Simulation summary

With r2SCAN meta-GGA, we obtain for YPt2B2C in I4/mmm an average interband dielectric loss factor ε″ over the 800–2500 nm band of 10. With r2SCAN meta-GGA, we obtain for HfPdPt in P3̄m1 an average interband dielectric loss factor ε″ over the 800–2500 nm band of 24. With r2SCAN meta-GGA, we obtain for BaGa₃Pd₅ in Cmcm an average interband dielectric loss factor ε″ over the 800–2500 nm band of 41. With r2SCAN meta-GGA, we obtain for Au₂La₃Sn₄ in C2/m an average interband dielectric loss factor ε″ over the 800–2500 nm band of 27.